Computed values

* β-Si3N4(0001) with 6.0 NH2 and 6.0 NH per nm², reaction N-GaMe2* + NH3 + NH3 → N-GaMe(NH2)* + CH4 + NH3 (co-reactant's ligand exchange; following N-H* + GaMe3 → N-GaMe2* + CH4; the grafted Ga is bonded to one N and one NH2 of the surface), 1.50 nm² cell: r2SCAN+rVV10 zero-point energy correction to the activation barrier from the adsorbed state -0.09 eV, ΔZPE (separated reactants → transition state) 0.03 eV, zero-point correction to the co-adsorption energy of both molecules before reaction 0.13 eV
* IGZO (ZnInGaO4) (R3m, No. 160), H_O center, ordered model, (1 Ga + 3 Zn)-coordinated O site, charge +1: r2SCAN + T-matrix (remark: not checked against measurements; the defect's scattering is probably a little low; a charged defect's resonance can depend on the cell's size; the real, disordered material conducts heat much less well) ν_res, lowest resonant scattering frequency of phonons, sharp or broad, from phase shifts 2.4 THz
* wurtzite AlN with P replacing N at the 180° domain wall on (10-10), the zigzag inversion boundary IDB*, charge 0, one defect per 185 Å² of wall, wall moving held flat: LDA on r2SCAN+rVV10 geometries (remark: not checked against measurements) domain-wall step barrier through the defect, easier direction 5.630 eV, barrier to the wall stepping through the defect in the less favorable direction 5.731 eV, E_a for domain-wall motion past the defect (overall, easy direction) 5.827 eV, overall barrier to wall passage through the defect, higher-barrier direction 5.841 eV, domain-wall propagation barrier in the absence of the defect, at equal wall area 5.791 eV
* otherwise hydrogen-terminated Si(111) surface, band of the Si-Si stretch of SiH3 bonded to Si (mixed with the motion of the slab's own bonds; 2 modes per cell) at the reacting site after the step Si2H6(g) → SiH3* + SiH3* (at two neighbouring top atoms (bare Si and bare Si)), 1.2 nm² cell: GGA-PBEsol (remark: the product may have lower forms) average length of the bonds undergoing the stretching vibration 2.347 Å
* amorphous In-Ga oxide (In:Ga = 1:2), O atom (neighbours Ga at 1.93 Å (which has 5 O), Ga at 2.04 Å (5 O), In at 2.28 Å (6 O), In at 2.32 Å (6 O)), defect-free, quenched sample 4, 1 eV broadening, energy scale calibrated to ZnO's measured peak: r2SCAN with half a core hole (remark: not checked against measurements; a learned potential made the glass) absolute height of the 1st of 3 peaks in the oxygen K-edge absorption spectrum 1.18 Mb, O K-edge XAS peak cross-section (peak 2 of 3) 1.01 Mb, O K-edge XANES intensity at the top of peak 3 of 3 (as a cross section) 0.43 Mb
* H interstitial near Si3N4 on both polar faces of GaN, 2.7 Å into the amorphous Si3N4 from interface 1, the Ga face, (0001), of GaN against Si3N4, bonded to 1 N at charge +2, bonded to 1 Si at charge -1: r²SCAN (remark: one site in one model; the defect moves or rebonds away from this site; the H stays a proton, with its electrons on the stack's own atoms; its depth differs with its charge; the same calculation in HSE06 missed its lab check) U_eff (q = 0) -0.69 eV
* near-interface interstitial H atom in the Al2SiO5-on-GaN(0001) stack, 1.8 Å into the amorphous Al2SiO5 from interface 1, the Ga face, (0001), of GaN against Al2SiO5, bonded to 1 O at charge +1, bonded to 1 Si at charge -1: HISS (remark: one site in one model; shallow levels aren't counted; includes a wider rearrangement of the stack; its depth differs with its charge) q(E_F = E_VBM), GaN 1 e, stable defect charge state at E_F = E_C of GaN -1 e
* organosilicate glass (SiCOH) with one methyl group to each Si (modelled as Si22C22O33H66), reaction Si-O + CH3OH → Si-OCH3 + H-O of one molecule with one Si-O bond, at one 1.64 Å bond picked for a low transition state, with the attacked Si bonded to 3 O and 1 C, and the leaving O to 2 Si at an angle of 127° to the bond, at the transition state: r2SCAN+rVV10 (remark: the glass is a bond-switching model) wavenumber of the imaginary mode with the remaining glass immobilised 58 cm^-1, distance between the attacked Si and the leaving O 1.92 Å, internuclear distance r between the attacked silicon and the oxygen of the attacking molecule 1.85 Å, d(O_molecule–H_transferred) 1.53 Å, distance between the leaving O and the transferred H 1.03 Å